| Compound | Space group | System | Theory | Calculated bandgap energy [eV] |
|---|---|---|---|---|
| Al3Au2Hf3Rh (10-10) surface | P-62m | 17.3 Å film | DFT-HSE06 | 0.00 |
| ordered FeGe0.5Si0.5 (110) surface | P4/mmm | 7.9 Å film | DFT-HSE06 | 0.00 |
| SrB2SnS6 | P-1 | - | DFT-HSE06 | 2.13 |
| Ca5Ga | P4/mmm | - | DFT-HSE06 | 0.00 |
| SSe2Zn3 (100) surface | I-4m2 | 3.9 Å film | HISS+SOC | 3.87 |
| Rb2AgCl7 | C2/m | - | rev-vdW-DF2 | 0.73 |
| In2MgSc3 | - | thin film exposing the (10-10) face, about 9 Å thick ({211} on the underlying cubic axes), with Ga for the outermost In | DFT-PBEsol | 0.00 |
| NbRu3Ti2 | - | thin film exposing the (110) face, about 9 Å thick ({110} on the underlying cubic axes), with Al for the outermost Ru | DFT-r2SCAN | 0.00 |
| As2Au5Ba2Sb | P-4m2 | - | DFT-PBEsol | 0.00 |
| Al2LaY4 | - | thin film exposing the (11-20) face, about 8 Å thick (on the ordered crystal's own axes), with Cd for the outermost Al | DFT-HSE06 | 0.00 |
| V8Sn | I4/mmm | (101) surface, 8.6 Å film | DFT-r2SCAN | 0.00 |
| BaPt4Si4 (100) surface | I4/m | 16.9 Å film | HSEsol | 0.00 |
| Mo4SSe6Te | P1 | - | OFR2 | 0.00 |
| Mg2Cd3S5 | R-3m | (11-20) surface, 7.5 Å film | PBEsol+D3(BJ) | 0.74 |
| Sc2ZrZn | P4/mmm | (110) surface, 9.0 Å film | DFT-HSE06 | 0.00 |
| Ni4Pd | - | thin film exposing the (110) face, about 9 Å thick ({100} on the underlying cubic axes) | DFT-r2SCAN | 0.00 |